Simulation summary

Crystal; Space group; System; Theory; Remark; Result
the reaction AlH3(N(CH3)3)* → AlH3* + N(CH3)3* on Mo(110) precovered with 2.3 (Cp) per nm²; -; 1.75 nm² cell; harmonic transition-state theory on RPBE//rev-vdW-DF2; "it may split as it lands; may be too fast, as any rise to the separated fragments isn't counted"; "log10(k_1/s⁻¹), forward step, T = 200 °C 6.8; log10(k_1/s⁻¹), forward step, T = 300 °C 8.1; log10(k_1/s⁻¹), forward step, T = 400 °C 8.9"
an antiparallel bilayer of GaSe-type AlS on PtS2 in AbC AccA stacking; -; sites lettered from the bottom, anions in capitals, strained to a common lattice; rev-vdW-DF2; not checked against measurements; "valence band maximum with respect to the top-surface vacuum level -6.018 eV; conduction-band minimum (CBM) measured from the upper-surface vacuum level -4.533 eV"
tetragonal Mo2N; I41/amd; interstitial vanadium diffusion; r2SCAN meta-GGA; "not checked against measurements; the host's order may not be its lowest; the perfect host can distort, which makes this less sure; the ideal crystal is unstable in this method; too small to resolve in some methods"; "E_m along [010] 0.28 eV; migration barrier in all three dimensions 0.56 eV"
HF2⁻-induced cleavage of the Si-C bond of Si(OH)3-CH2F in water (cluster model of an as-deposited or plasma-treated low-k film); -; microsolvated by 3 extra waters, 1 mol/L etchant, associative route; DLPNO-CCSD(T)/CBS//B3LYP-D4 plus ωB97M-V/SMD solvation; this method missed its lab check; "Gibbs free energy of association of the separated reactants into the reactant complex at 25 °C 10.9 kJ/mol; free energy of TS1 (Si–F formation with H transfer) relative to the isolated reactants at 25 °C 38.5 kJ/mol; G(adduct intermediate) − G(separated reactants) at 25 °C 28.6 kJ/mol; Gibbs energy of the Si–C cleavage/H-transfer transition state (TS2) at 25 °C measured from the reactants at infinite separation 135.0 kJ/mol; free energy of the product complex with respect to the isolated reactants at 25 °C -115.8 kJ/mol"